Calculated properties

PBEsol on HSE06 geometries gives a pair made of an interstitial H atom and Ga-site Si (H(i)–Si(Ga)) in zinc-blende GaP (charge +1, spin 1/2, about C3v symmetry, nucleus: P with 1 Si at 2.24 Å and 3 Ga at 2.38 to 2.41 Å, 4.31 Å from the atom with the most spin, mean of 3 alike) (remark: this charge is never the stable one) a spin density integrated over the atom's Voronoi cell of 0.027 electrons.
RPBE gives a single Nb adatom at a densely packed step edge of Ir(100) a step-foot site energy referenced to the terrace of -0.269 eV.
PBEsol ΔSCF on HSE06 geometries gives an O atom (bonded to 3 Si at 1.76 to 1.81 Å; 4.7 Å from the defect's centre; 5.7 Å into the amorphous SiO2 from the other interface) at an O vacancy (charge +2; 3.0 Å into the amorphous SiO2 from the interface) in a stack of a-SiO2/a-InGaZnO4 stack (remark: atoms' shifts narrowly missed their lab check; one small model of the interface; includes a wider rearrangement of the stack; atoms move off their sites; includes this model's interface dipole; not converged with the cell's size) a core-level shift (CLS) of O 1s from its mean binding energy inside the pristine (defect-free) amorphous InGaZnO4 of 4.34 eV and an initial-state contribution to the O 1s core-level shift relative to the mean line position inside defect-free amorphous InGaZnO4 of 2.89 eV.
rev-vdW-DF2//r2SCAN+rVV10 predicts that the etch step (*Si)2(*SiCl)SiCl + CF3(g) → (*Si)2SiCl(CF3) + *SiCl• (CF3• breaking the Si-Si dimer bond) on Si(100)-2×1 with the dangling bond of every dimer atom saturated by one Cl (1.18 nm² supercell) (remark: not checked against measurements) has a reactant adsorption energy (negative if bound) of -0.15 eV and a reaction energy from separated reactants to product of -0.33 eV.
RPBE on rescaled r2SCAN geometries gives a suspended 0.81 nm diameter [100]-oriented nanowire of iridium silicide (IrSi) (space group No. 62) (20-atom Ir10Si10 repeat unit, axial transport at 300 K) (remark: not checked against measurements; partly reconstructed from the ideal cut; gapped, so only thermal carriers conduct and the value is very unsure) a G_ball of 0.810 G₀, a ballistic Landauer conductance per cross-sectional area G/A of 0.120 ×10¹⁵ S/m², a ballistic conductance per area normalized to the bulk value of 0.610 and an electrical conductivity normalized to the bulk value for the same constant relaxation time of 0.504.
r2SCAN-D4//ωB97X-D3(BJ) gives gaseous Sc(NEtMe)2(OH) (name: bis(ethylmethylamido)(hydroxo)scandium) (remark: not checked against measurements) a vertical ionisation energy (VIE) of 6.97 eV, an adiabatic ionization potential with rearrangement of the cation of 6.55 eV, an adiabatic electron affinity of 0.39 eV and a vertical photodetachment energy of the anion of 0.65 eV.
r²SCAN gives a suspended 0.75 nm diameter [001]-oriented nanowire of Al-Ti compound Al3Ti (space group No. 139) (D0₂₂ phase, 24 atoms per 1D unit cell, Al18Ti6) (remark: not checked against measurements; partly reconstructed from the ideal cut; magnetic here, unlike the bulk, perhaps spuriously) an excess energy with respect to bulk at 0 K of 1.013 eV per atom and an energy relative to bulk, normalised to the nominal surface area (T = 0 K) of 1.94 J m-2.
TASK predicts that an H interstitial near the HfO2/GaN(0001) interface (N-face (000-1) GaN against a-HfO2, interface 2, 4.6 Å into the amorphous side, neighbours 1 O (charge +1) or 3 Hf (charge -1)) (remark: one site in one model; the H stays a proton, with its electrons on the stack's own atoms; the same calculation in HSE06 missed its lab check) has a U_eff (q = 0) of -2.90 eV.
rev-vdW-DF2 predicts that the band of the Ru-C stretch of CH2 bonded to C and Ru (mixed with the skeletal bend at CH bonded to two C, Pt and Ru; one mode per cell) at the reacting site after the step Pt(MeCp)Me3 → C9H15Pt* + H* (Pt(MeCp)Me3 dissociates at a C-H bond of the ring's methyl) on pristine Ru(0001) (1.0 nm² supercell) (remark: such values missed their lab check in r2SCAN+rVV10; the product may have lower forms) has a harm. freq. of 458 1/cm.
DD-PBE0 on HSE06 geometries gives a pair made of Si-site Ge and C-site B (GeSi–BC) in 4H-SiC (space group No. 186) (4H polytype, charge +1, spin 1, on the hexagonal site of Si and the quasi-cubic site of C, about C1 symmetry, nucleus: Ge with 3 C at 1.94 to 1.96 Å and 1 B at 2.04 Å, part of the defect, 2.04 Å from the atom with the most spin) (remark: the ground state is unsure; the isotropic part lacks core polarization) a ⁷³Ge isotropic HF parameter a of 4.85 MHz and a ⁷³Ge anisotropic hf coupling A_aniso (A∥ = A_iso + 2A_aniso) of -4.21 MHz.
LAK on r2SCAN geometries predicts that an In atom (bonded to 6 O; 3.89 Å from the defect) at interstitial H (charge -1; as H on metal; nearest metals In at 1.8 Å, In at 2.3 Å, In at 2.5 Å, In at 3.1 Å and In at 3.1 Å) in non-crystalline In-Zn oxide of metal composition In:Zn = 5:1 (remark: such values missed their lab check, which had only other elements; a learned potential made the glass; usually not the lowest form at this charge; includes a lasting rearrangement of the glass) has a C_Q(¹¹⁵In) of -226 MHz.
transition-state theory on rev-vdW-DF2//r2SCAN+rVV10 gives the reaction Ga(C2H5)3(g) → Ga(C2H5)2* + C2H5* (dissociative adsorption; Ga(C2H5)2 goes to the P atom and C2H5 to the In atom) at two bonded surface atoms (bare In and bare P) on clean (111)A surface of InP with 2×2 reconstruction (surface cell area 1.80 nm²) (remark: r2SCAN+rVV10 missed its lab check on barriers) a log10 of the rate constant in s⁻¹ from the adsorbed state at 400 °C of 10.7, a log10 of the rate constant in s⁻¹ from the adsorbed state at 550 °C of 10.9 and a log10 of the rate constant in s⁻¹ from the adsorbed state at 700 °C of 11.1.
harmonic transition-state theory on r2SCAN+rVV10//rev-vdW-DF2 predicts that the elementary step Al(CH3)3* ⟶ Al(CH3)2* + CH3* on Al3Ta(110) (Al termination) precovered with 3.6 N(CH3)2/nm² (1.4 nm² surface supercell) (remark: the same calculation in rev-vdW-DF2 missed its lab check on clean surfaces' barriers; the layer rearranges into a higher form than its reference, and a lower one may exist; the saddle has no imaginary mode on a rigid slab; the barrier may be too low, as DFT didn't follow the whole path; the saddle is mainly another motion than the bond's breaking) has a 300 °C reverse rate constant per site at unit coverages, log10(k/s⁻¹) of 3.7.
r²SCAN predicts that Be on Ga's site next to S on As's site in CuAu-I ordered InGaAs2 (space group P-4m2) (In and Ga in alternate (001) planes (the real alloy is mostly random), charge 0, atom: In with 3 As at 2.61 to 2.63 Å and 1 S at 2.64 Å, 2.6 Å from the defect) has an In Bader charge q (ground state) of 0.79 e and a shift in the QTAIM atomic charge of In from its value in the defect-free crystal of 0.08 e.
rev-vdW-DF2 predicts that an ordered monolayer of the phosphonic acid C6H2F5O3P (R-PO(OH)2 → RPO3H* + H*, R = pentafluorophenyl, H* on a surface anion) on clean monoclinic HfO2(001) (coverage 2.53 molecules nm⁻², 2 per surface cell) (remark: this kind of calculation missed its lab check; such changes were mostly too negative; the surface may rebuild to a lower form; protons moved, so the layer isn't quite the equation's product; includes a rearrangement of the surface) has a work function change upon coating (vacuum level shift, no band bending) of -1.04 eV.
DLPNO-CCSD(T)/CBS//B3LYP-D4 plus ωB97M-V/SMD solvation gives the aqueous cleavage of the B-O bond of [BF3-OH]⁻ by HF with H3O⁺ (with 3 extra waters treated explicitly, 1 mol L⁻¹ preassembled etchant, direct pathway involving no adduct) (remark: this method missed its lab check; the change with temperature is unreliable) a lg(k/s⁻¹) per bond from Eyring theory at 80 °C and c(preassociated etchant) = 1 mol/L of 1.7.
G0W0@ωB97X-D3(BJ)//ωB97X-D3(BJ) predicts that gaseous Fe(iPr-amd) (name: (N,N'-diisopropylacetamidinato)iron) (remark: not checked against measurements; a ground state's spin is unsure) has a BE of occupied level 31 (levels counted from the highest, degeneracies grouped) of 15.3 eV, a BE of occupied level 32 (levels counted from the highest, degeneracies grouped) of 15.5 eV, a BE of occupied level 33 (levels counted from the highest, degeneracies grouped) of 16.1 eV, a BE of occupied level 34 (levels counted from the highest, degeneracies grouped) of 16.3 eV, a BE of occupied level 35 (levels counted from the highest, degeneracies grouped) of 16.8 eV and a BE of occupied level 36 (levels counted from the highest, degeneracies grouped) of 17.4 eV.
optB86b-vdW on r2SCAN geometries gives Ti migration by the vacancy mechanism in Ni2Al3 (space group P-3m1) (on Ni's site, paired with a vacancy of Ni) (remark: not checked against measurements) an E_b(solute–vacancy), with E_b > 0 for attraction of 1.25 eV.
HSE06 ΔSCF on r2SCAN+rVV10 geometries gives an O atom (bonded to C and Hf; O-C 1.40 Å, O-Hf 1.93 Å) of intact adsorbed Hf(OiPr)4 on amorphous Al2O3 surface with OH at an areal density of 7.2 nm⁻² (coverage = 0.45/nm2) (remark: its lab check passed, but had no case like this; one small patch, and a learned potential made the glass; the surface is metastable, as it has a lower form) an O 1s binding energy (referenced to the vacuum level of the adsorbate-free surface, calibrated to one measured line) of 535.83 eV and a XPS chemical shift of O 1s from the substrate component of -0.16 eV.
PBE0-D3(BJ)//ωB97X-D3(BJ) predicts that gaseous CoEt(CO)4 (name: tetracarbonyl(ethyl)cobalt) (remark: not checked against measurements; the double hybrid and the other functionals disagree) has a vertical ionisation energy (VIE) of 8.27 eV, an adiabatic ionization energy of 7.50 eV and an adiabatic electron affinity (rearranged anion) of 1.37 eV.
HSE06 on r2SCAN geometries predicts that an H atom (neighbours In at 1.75 Å (which has 5 O), Ga at 1.81 Å (4 O); nearest O at 2.19 and 2.49 Å) at interstitial H (charge -1; as H on metal; nearest metals In at 1.7 Å, Ga at 1.8 Å, Ga at 2.5 Å, Zn at 3.1 Å and Ga at 3.4 Å) in amorphous In-Ga-Zn oxide (In:Ga:Zn = 1:2:1) (remark: such values missed their lab check, which had only other elements; a learned potential made the glass; usually not the lowest form at this charge; includes a lasting rearrangement of the glass) has a nuclear quadrupole coupling constant C_Q of ²H of 0.064 MHz and a quadrupolar asymmetry of 0.47.
r²SCAN predicts that Al on Cd's site at the Te core of the Frank partial of interstitial type in CdTe (space group F-43m) (Burgers vector 1/3⟨111⟩, line along ⟨110⟩, fault plane (111), lowest core structure found, one defect per 18.5 Å of line) (remark: not checked against measurements; includes the potential of a charged line, which depends on the cell) has a (+1/-1) transition level above the bulk valence band maximum for the defect at the dislocation core of 0.81 eV.
r²SCAN predicts that a Zn atom (bonded to 4 O; 3.28 Å from the defect) at an O vacancy (charge +2; the missing O was bonded to 4 Zn; nearest metals Zn at 2.0 Å, Zn at 2.1 Å, Zn at 2.3 Å, Zn at 2.5 Å and Zn at 3.3 Å) in non-crystalline In-Zn oxide of metal composition In:Zn = 1:5 (remark: not checked against measurements; a learned potential made the glass; includes a lasting rearrangement of the glass; without the cell's charged background, about 0.2 eV higher per unit of positive charge; with the core hole its sign may differ) has an initial-state zinc 1s core-electron binding energy minus its mean value in the film without defects of 0.14 eV and an initial-state ΔBE(Zn 1s) vs. the same atom without the defect of 0.10 eV.
r²SCAN predicts that a freestanding 1.18 nm thick membrane with (111) surface orientation, made of Mo (space group No. 229) (13 atomic layers thick, top surface covered by an ordered hydrogen overlayer at 5.8 atoms nm⁻², T = 300 K, current ∥ [1-21]) (remark: not checked against measurements) has a Sharvin conductance per width G_Sh/W at a Fermi-level offset of -0.2 eV of 6.78 G₀/nm, a Sharvin conductance per width G_Sh/W at a Fermi-level offset of -0.1 eV of 6.50 G₀/nm, a Sharvin conductance per width G_Sh/W at a Fermi-level offset of +0.1 eV of 7.49 G₀/nm and a Sharvin conductance per width G_Sh/W at a Fermi-level offset of +0.2 eV of 6.08 G₀/nm.